First-principles data

r2SCAN on r2SCAN+rVV10 geometries run on hydroxylated (-111) surface of monoclinic HfO2 (2.3 terminal OH/nm², 2.3 bridging OH/nm², 2.3 H2O/nm²), O atom (in C2H3O2; bonded to C; accepting 3 H bonds from O) of reacted acetic acid (split into C2H3O2 (on Hf) and H (on O)), coverage = 0.76/nm2 (remark: other products may be lower) finished: Bader charge of O (ground state) = -1.25 e, Bader charge of O (with the core hole, counting its charge) = -0.72 e, adsorbate's gain of Bader electrons with the core hole (which overstates the charge transfer) = 0.19
r2SCAN on r2SCAN+rVV10 geometries run on CH3-functionalized a-SiO2 with 4.1 Si-CH3 sites per nm², surface O atom (bonded to 2 Si; 2.8 Å below the adsorbate-free surface's top heavy atom) beside reacted Cl2 (split into CH3Cl (with CH3 from the slab, with no bond to the surface) and Cl (on Si)), coverage = 0.69/nm2 (remark: one small patch, and a learned potential made the glass; other products may be lower) finished: Bader charge of O (ground state) = -1.63 e, Bader charge of O (with the core hole, counting its charge) = -0.90 e
r²SCAN run on Hf1 N1 (Fm-3m, cubic), interstitial oxygen atom, O at its preferred site, with 4 Hf and 4 N in its coordination shell finished: Bader charge of O = -1.25 e, Bader volume of O = 7.4 Å³
r²SCAN run on monoclinic HfO2(010) sandwiched between TiN(001) electrodes with an excess of 3.7 O atoms/nm², O atom (bonded to 3 Hf at 2.07 to 2.27 Å; 2.3 Å from the defect's centre; 4.7 Å into the monoclinic HfO2(010) from the electrode's outer plane) at an O vacancy (4.3 Å into the monoclinic HfO2(010) from the electrode's outer plane) in a stack (remark: one small model of the interface; includes a wider rearrangement of the stack) finished: Bader charge of O (ground state) = -1.37 e, gain of electrons on the atom with a core hole (in the bands within about 1 eV of the Fermi level) = 0.01
r²SCAN run on α-Al2O3, chlorine-on-oxygen substitution complexed with an interstitial hydrogen atom, charge 0, atom: O with 3 Al at 1.83 to 1.92 Å, 2.7 Å from the defect finished: Bader charge of O (ground state) = -1.65 e, change in the Bader charge of O (from the perfect crystal) = 0.02 e
r²SCAN run on Hf1 O4 Zr1 (Pc, monoclinic), interstitial nitrogen atom, polar o-phase, (001) planes stacked Hf/Zr/Hf/Zr, q = -1, O site with 2 × d(Zr–O) of 2.04–2.16 Å and 1 × d(Hf–O) of 2.13 Å finished: Bader charge of O (one atom 2.8 Å from the defect's centre) = -1.32 e, Bader charge of O (one atom 2.9 Å from the defect's centre) = -1.31 e, Bader charge of O (mean over 2 atoms 3.0 Å from the defect's centre) = -1.33 e, Bader charge of Hf (one atom 3.0 Å from the defect's centre) = 2.66 e, Bader charge of O (mean over 3 atoms 3.2 Å from the defect's centre) = -1.32 e, Bader charge of O (one atom 4.2 Å from the defect's centre) = -1.35 e
r²SCAN run on Ga1 In1 O4 Zn1 (P2/m, monoclinic), silver-on-gallium substitution, host with row-type Ga–Zn order, defect in charge state q = -2 finished: Bader charge of O (one atom 2.2 Å from the defect's centre) = -1.25 e, Bader charge of O (mean over 3 atoms 2.3 Å from the defect's centre) = -1.27 e, Bader charge of O (one atom 2.6 Å from the defect's centre) = -1.30 e, Bader charge of Zn (mean over 2 atoms 3.1 Å from the defect's centre) = 1.35 e, Bader charge of Ga (one atom 3.2 Å from the defect's centre) = 1.93 e, Bader charge of Zn (mean over 2 atoms 3.3 Å from the defect's centre) = 1.32 e
r2SCAN on r2SCAN+rVV10 geometries run on (0001) face of ruthenium with 25% of its hcp hollows filled by oxygen in a 2×2 superstructure, O atom (bonded to 3 Ru of the surface; one of 2 alike) of reacted RuO4 (split into O2Ru (on Ru) and 2 × O (on Ru)), coverage = 0.99/nm2 (remark: other products may be lower) finished: Bader charge of O (ground state) = -0.77 e, Bader charge of O (with the core hole, counting its charge) = -0.61 e, adsorbate's gain of Bader electrons with the core hole (which overstates the charge transfer) = 0.88
r²SCAN run on wurtzite ZnO (P63mc, hexagonal), zinc-site vacancy complexed with an interstitial hydrogen atom, charge -1, atom: O with 1 H at 0.98 Å and 3 Zn at 2.03 to 2.04 Å, 1.0 Å from the defect finished: Bader charge of O (ground state) = -1.31 e, change in the Bader charge of O (from the perfect crystal) = -0.04 e
r2SCAN on r2SCAN+rVV10 geometries run on clean Ir(111), O atom (in C4MoO4; bonded to C; O-C 1.17 Å; one of 2 alike) of reacted Mo(CO)6 (split into C4MoO4 (on Ir) and 2 × CO (on Ir)), coverage = 0.98/nm2 (remark: other products may be lower) finished: Bader charge of O (ground state) = -1.14 e, Bader charge of O (with the core hole, counting its charge) = -0.74 e, adsorbate's gain of Bader electrons with the core hole (which overstates the charge transfer) = 0.85, range of the initial-state O 1s shifts over the like atoms (highest less lowest) = 0.32 eV